r²SCAN+rVV10 predicts that a surface Hf atom (bonded to 7 O; 1.3 Å below the adsorbate-free surface's top heavy atom) beside reacted XeF2 (split into Xe (with no bond to the surface) and 2 × F (on Hf)) on OH-terminated m-HfO2(001) (7.6 bridging OH nm⁻²) (at a coverage of 0.95/nm²) (remark: other products may be lower) has a shortest Hf–O bond length of 2.02 Å and a longest Hf-O bond distance of 2.34 Å.